We ran HSE06 on TaPt7 in C2/m (remark: doubtful: it includes the strain energy of another functional's geometry) and found that its E_f is -0.5 eV/atom.

We ran PBEsol on CaV3O8 in C2/m and found that its E_f is -2.6 eV/atom.

When the yttrium palladium arsenide Y3Pd4As4 in Immm, orthorhombic is calculated with HSE06, the E_f is -1.2 eV/atom.

We ran PBEsol on Cs2AgSnBr5Cl in I4mm and found that its E_f is -1.3 eV/atom.

When intermetallic Fe2Al3Sn in Fd-3m, cubic is calculated with LDA (remark: doubtful: it includes the strain energy of another functional's geometry), the E_f is -0.2 eV/atom.

When MgZn3W4S16 in C2 is calculated with r²SCAN, the E_f is -0.6 eV/atom.

We ran HSE06 on Pb3CGe2 in P-4m2, tetragonal (remark: doubtful: it includes the strain energy of another functional's geometry) and found that its E_f is 0.8 eV/atom.

We ran r²SCAN on the iron nickel sulfide FeNi2S4 in C2/m, monoclinic (remark: doubtful: it relaxed to a cell whose proportions differ from the given one's by over 8%) and found that its E_f is -0.5 eV/atom.

We ran LDA on FeCoPt in P63/mmc and found that its E_f is -0.1 eV/atom.

We ran PBEsol on the potassium rhodium chloride KRhCl6 in R-3, rhombohedral and found that its E_f is -0.8 eV/atom.

When the cadmium titanium nitride CdTiN2 in Pna21, orthorhombic is calculated with PBEsol, the E_f is -0.8 eV/atom.

When Mg5ZnS4TeSe in Pm is calculated with PET-MAD-S 1.6 (machine-learned potential), the E_f is -1.4 eV/atom.

When the cobalt nickel antimonide CoNi6Sb in P4/mmm, tetragonal is calculated with r²SCAN, the E_f is 0.0 eV/atom.

We ran RPA@r2SCAN on intermetallic Ta5Ti3 in P4/mmm, tetragonal and found that its E_f is 0.1 eV/atom.

We ran r2SCAN+D3(BJ)-ATM on Nb2SnVS8 in Pmm2 and found that its E_f is -0.9 eV/atom.

We ran MS1 on SrNiSeO6 in P312 and found that its E_f is -1.5 eV/atom.

When La2Ni3Pd4 in Fmmm is calculated with r²SCAN, the E_f is -0.5 eV/atom.

We ran PBEsol on the indium bismuth tantalum oxide InBiTa2O8 in I-4, tetragonal and found that its E_f is -2.3 eV/atom.

When WTa2Mo2C5 in R3m is calculated with PET-OMAD-S (machine-learned potential), the E_f is -0.2 eV/atom.

When SnPt2S4Se2 in P3m1, trigonal is calculated with rev-vdW-DF2, the E_f is -0.4 eV/atom.

When the lanthanum yttrium aluminum oxide LaYAl2O6 in Pmma, orthorhombic (67% unlike-species pairs, Pmma ordering) is calculated with r²SCAN, the E_f is -3.7 eV/atom.

When NbMn8Fe3 in P3m1 is calculated with r²SCAN (remark: doubtful: it relaxed to a cell whose proportions differ from the given one's by over 8%), the E_f is 0.2 eV/atom.

We ran rev-vdW-DF2 on the indium gallium arsenide In3Ga2As5 in C2, monoclinic (remark: doubtful: it includes the strain energy of another functional's geometry) and found that its E_f is -0.2 eV/atom.

We ran LDA on the manganese boride MnB2 in P6/mmm, hexagonal (remark: doubtful: it includes the strain energy of another functional's geometry) and found that its E_f is -0.3 eV/atom. Experimentally, it has a formation enthalpy of -94.14 kJ/mol (298 K).